DFT results

hexagonal ordered W₀.₈Mo₀.₂N (space group P-6m2) (+3% [0001] uniaxial strain) was studied in DFT-PBE, where its electronic density of states near the Fermi level (within about 0.2 eV) equals 0.569 states/eV per atom.

Within LDA+SOC, C15 ZrV2 (space group Fd-3m) (-2.4% biaxial strain in the (001) plane) is found to have an electronic density of states near the Fermi level (within about 0.2 eV) of 1.924 states/eV per atom.